Computed values

Task: estimate the AM05 result for a neutral native In interstitial (In_i) in tetragonal Ti3Au2In intermetallic (P4/mmm) (supercell size: 24 atoms) (remark: doubtful).
Answer: cell spin magnetic moment 2.657 μ_B

Q: What does AK13 give for a Bi atom occupying a Sn lattice site (BiSn) in orthorhombic HfSnO4 (hafnium tin oxide) (Cmmm) (site fraction 1/8)?
A: The cell spin magnetic moment is 0.997 μ_B and the largest single-site spin moment (m_max) is 0.231 μ_B.

Task: estimate the HSE06 hybrid DFT result for neutral antisite Ag on the Co sublattice (AgCo) in cubic Mo6CoAg intermetallic (Pm-3) (supercell size: 32 atoms) (remark: doubtful).
Answer: cell spin magnetic moment 8.568 μ_B and largest single-site spin moment (m_max) 2.280 μ_B

Task: estimate the r2SCAN+rVV10 result for Cr substituting for Ge in stannite Cu2ZnGeS4 (I-42m) (1 in 5).
Answer: cell spin magnetic moment 2 μ_B and largest single-site spin moment (m_max) 2.319 μ_B

Q: What does r2SCAN meta-GGA give for a neutral interstitial F atom (F_i) in orthorhombic BaLa2S4 (barium lanthanum sulfide) (Cmcm) (supercell size: 28 atoms)?
A: The cell spin magnetic moment is 0.970 μ_B and the largest single-site spin moment (m_max) is 0.138 μ_B.

Q: What does HSE06 hybrid DFT give for a Se atom occupying a Bi lattice site (SeBi) in monoclinic Sr2ZnNBi (P21/m) (site fraction 1/6) (remark: doubtful)?
A: The cell spin magnetic moment is 0.250 μ_B and the largest single-site spin moment (m_max) is 0.007 μ_B.

Q: What does DSH give for a Pb atom occupying an Ag lattice site (PbAg) (site 1 of 3) in tetragonal ordered Ag3Ta0.5Nb0.5Te4 (P-4m2) (site fraction 1/12)?
A: The cell spin magnetic moment is 1 μ_B and the largest single-site spin moment (m_max) is 0.419 μ_B.

Q: What does HISS give for a Si atom occupying a Bi lattice site (SiBi) in monoclinic Cu2BiO4 (copper bismuth oxide) (C2/c) (site fraction 1/4)?
A: The cell spin magnetic moment is 5 μ_B and the largest single-site spin moment (m_max) is 0.754 μ_B.

Q: What does rVV10 give for Cl substituting for Se (site 1 of 3) in Ga8Se3S5 (P1) (1 in 6) (remark: doubtful: this method may have relaxed the cell to another structure than the given one)?
A: The cell spin magnetic moment is 0.333 μ_B and the largest single-site spin moment (m_max) is 0.030 μ_B.

Q: What does DFT-LDA give for a neutral Se vacancy in TiSnS2Se2 (P-3m1) (54-atom cell)?
A: The cell spin magnetic moment is 0.000 μ_B and the largest single-site spin moment (m_max) is 0.000 μ_B.

Q: What does r2SCAN meta-GGA give for a neutral vacancy on the O sublattice (v_O) (site 8 of 8) in monoclinic HfTi2VO8 (hafnium titanium vanadium oxide) (Cm) (supercell size: 36 atoms)?
A: The cell spin magnetic moment is 5 μ_B and the largest single-site spin moment (m_max) is 1.406 μ_B.

Q: What does DFT-LDA give for a neutral N vacancy in PbC2N2S2 (C2/c) (28-atom cell)?
A: The cell spin magnetic moment is 0.999 μ_B and the largest single-site spin moment (m_max) is 0.180 μ_B.

Q: What does HISS give for a neutral Bi-on-I antisite in PrBi2O4I (P4/mmm) (32-atom cell)?
A: The cell spin magnetic moment is 6.002 μ_B and the largest single-site spin moment (m_max) is 1.910 μ_B.

Q: What does r2SCAN meta-GGA give for a neutral Li vacancy in Li2MnI5 (Cm) (32-atom cell) (remark: doubtful: the moment doesn't fit the electron count, so bands are partly filled on this k-mesh)?
A: The cell spin magnetic moment is 15.25 μ_B and the largest single-site spin moment (m_max) is 4.083 μ_B.

Q: What does mBEEF give for Br substituting for O (site 1 of 2) in Al2O3 (Pbcn) (1 in 24)?
A: The cell spin magnetic moment is 0.999 μ_B and the largest single-site spin moment (m_max) is 0.098 μ_B.

Q: What does GGA-PBEsol give for a neutral N vacancy (site 1 of 6) in InAl5N6 (P3m1) (48-atom cell) (remark: doubtful)?
A: The cell spin magnetic moment is 0.491 μ_B and the largest single-site spin moment (m_max) is 0.019 μ_B.

Q: What does HSE06 hybrid DFT give for a Zr atom occupying a W lattice site (ZrW) in cubic NbWMn4 intermetallic (F-43m) (site fraction 1/4) (remark: doubtful)?
A: The cell spin magnetic moment is 46.59 μ_B.

Task: estimate the rev-vdW-DF2+U result for a vanadium atom occupying a Re lattice site in monoclinic SrReO3 (strontium rhenium oxide) (C2/m) (site fraction 1/6).
Answer: cell spin magnetic moment 2 μ_B and largest single-site spin moment (m_max) 0.819 μ_B

Task: estimate the r2SCAN meta-GGA result for neutral antisite In on the As sublattice (InAs) (site 6 of 7) in triclinic In5Al2As7 (indium aluminum arsenide) (P1) (supercell size: 28 atoms) (remark: doubtful).
Answer: cell spin magnetic moment 0.461 μ_B and largest single-site spin moment (m_max) 0.060 μ_B

Task: estimate the DFT-LDA result for a Sb atom occupying a Se lattice site (SbSe) in monoclinic ordered Ga1.5Al0.5Se0.5Te2.5 (Cm) (site fraction 1/5).
Answer: cell spin magnetic moment 0.980 μ_B and largest single-site spin moment (m_max) 0.560 μ_B

Task: estimate the TM result for a Mn atom occupying a Co lattice site (MnCo) in cubic MoCoGa intermetallic (F-43m) (site fraction 1/8) (remark: doubtful: the moment doesn't fit the electron count, so bands are partly filled on this k-mesh).
Answer: cell spin magnetic moment 0.667 μ_B and largest single-site spin moment (m_max) 0.587 μ_B

Q: What does GGA-PBEsol give for F substituting for O (site 4 of 4) in CsBiNb2O7 (Pmc21) (1 in 28) (remark: doubtful)?
A: The cell spin magnetic moment is 0.327 μ_B and the largest single-site spin moment (m_max) is 0.028 μ_B.

Q: What does GGA-PBEsol give for a Br atom occupying an O lattice site (BrO) (site 2 of 3) in monoclinic WAlO4 (tungsten aluminum oxide) (C2/m) (site fraction 1/24) (remark: doubtful: the moment doesn't fit the electron count, so bands are partly filled on this k-mesh)?
A: The cell spin magnetic moment is 0.872 μ_B and the largest single-site spin moment (m_max) is 0.069 μ_B.

Q: What does GGA-PBEsol give for N substituting for O (1-fold site) in a sheet of CuSO4 (1 in 16) (remark: not the ground state)?
A: The cell spin magnetic moment is 3 μ_B and the largest single-site spin moment (m_max) is 0.539 μ_B.